DFT results

When Ba3Sr4Mg [P4/mmm, tetragonal] is calculated with DFT (r2SCAN), the minimum Sr–Mg interatomic distance is 3.65 angstrom, the minimum Sr–Sr interatomic distance is 4.16 angstrom and the minimum Ba–Ba interatomic distance is 4.25 angstrom. When ordered Cs2Te0.5S0.5 [P4/mmm, tetragonal] is calculated with r2SCAN+rVV10, the minimum Cs–S interatomic distance is 3.56 angstrom and the minimum Cs–Te interatomic distance is 3.77 angstrom. We ran DFT (r2SCAN) on Ba2SrPd4Sn3 [P-4m2, tetragonal] and found that its minimum Pd–Sn interatomic distance is 2.69 angstrom, its minimum Sr–Pd interatomic distance is 2.93 angstrom and its minimum Ba–Pd interatomic distance is 3.54 angstrom. We ran r2SCAN+rVV10 on AgGaP2S6 [C2, monoclinic] and found that its minimum P–S interatomic distance is 2.03 angstrom, its minimum Ga–S interatomic distance is 2.50 angstrom and its minimum Ag–S interatomic distance is 2.73 angstrom.